rev-vdW-DF2 gives one molybdenum atom incorporated on the titanium sublattice of Al3Ti at 1.3 Å below the aluminum-terminated (110) face a height of Mo above the clean surface's top atoms of -1.35 Å, a displacement of Mo from the lattice site of 0.10 Å, a distance from Mo to the nearest Al of 2.63 Å, a Bader charge of Mo of -1.37 e and a largest displacement of a host atom of 0.08 Å. rev-vdW-DF2 predicts that Mo in place of one Si atom 4.2 Å below the Si-terminated TaSi2(10-12) surface has a height of Mo above the clean surface's top atoms of -3.94 Å, a displacement of Mo from the lattice site of 0.27 Å, a distance from Mo to the nearest Si of 2.57 Å, a distance from Mo to the nearest Ta of 2.61 Å, a Bader charge of Mo of -0.01 e and a largest displacement of a host atom of 0.24 Å. rev-vdW-DF2 gives Mo in place of one W atom 1.5 Å below the W(100) surface a height of Mo above the clean surface's top atoms of -1.47 Å, a displacement of Mo from the lattice site of 0.01 Å, a distance from Mo to the nearest W of 2.49 Å, a Bader charge of Mo of 0.13 e and a largest displacement of a host atom of 0.02 Å. rev-vdW-DF2 gives the Mo_Co defect 3.0 Å beneath the Co/Si-terminated (100) surface of CoSi a height of Mo above the clean surface's top atoms of -3.00 Å, a displacement of Mo from the lattice site of 0.06 Å, a distance from Mo to the nearest Si of 2.38 Å, a distance from Mo to the nearest Co of 2.69 Å, a Bader charge of Mo of 0.05 e and a largest displacement of a host atom of 0.19 Å. rev-vdW-DF2 predicts that one molybdenum atom incorporated on the niobium sublattice of NbSi2 at 4.1 Å below the silicon-terminated (10-12) face has a height of Mo above the clean surface's top atoms of -4.16 Å, a displacement of Mo from the lattice site of 0.02 Å, a distance from Mo to the nearest Si of 2.59 Å, a Bader charge of Mo of 0.22 e and a largest displacement of a host atom of 0.04 Å. rev-vdW-DF2 predicts that Mo in place of one Cu atom in the top plane of the Cu(100) surface (remark: magnetic, but relaxed without spin) has a height of Mo above the clean surface's top atoms of 0.11 Å, a displacement of Mo from the lattice site of 0.11 Å, a distance from Mo to the nearest Cu of 2.57 Å, a Bader charge of Mo of 0.42 e and a largest displacement of a host atom of 0.06 Å. rev-vdW-DF2 predicts that the Mo_Ni defect 5.0 Å beneath the Ni/Si-terminated (010) surface of NiSi (crystal axes b, a, c in order of increasing length) has a height of Mo above the clean surface's top atoms of -4.90 Å, a displacement of Mo from the lattice site of 0.18 Å, a distance from Mo to the nearest Si of 2.37 Å, a distance from Mo to the nearest Ni of 2.68 Å, a Bader charge of Mo of 0.04 e and a largest displacement of a host atom of 0.21 Å.